DFT results

Compound & Symmetry & System & Theory & Remark & Magnetization M [μB per atom] \\
\hline
Mn$_2$Sb & P4/nmm, no. 129 & (1 0 0) surface, film thickness 7.7 Å & DFT-PBEsol & not the ground state & 1.97 \\
Sr2HfRuO6 & I4/m & - & rSCAN & - & 0.20 \\
CrTaO$_4$ & I4$_1$md, no. 109 & (1 1 0) surface, film thickness 7.0 Å & DFT (r2SCAN) & - & 0.50 \\
1T-FeCl2 & P-3m1 & sheet, 1 layer & LDA (VWN) & - & 1.33 \\
Co2B & I4/mcm & (101) surface, 6.4 Å film & DFT-PBEsol & - & 0.70 \\
Fe$_2$STe & P2$_1$/m, no. 11 & - & DFT (LDA) & - & 0.25 \\
MnRh & - & (110) surface slab, thickness of about 8 Å, with substitution of the outermost Mn by Fe & DFT-PBEsol & - & 1.94 \\
Mo4GaS8 & F-43m & - & DFT (LDA) & - & 0.01 \\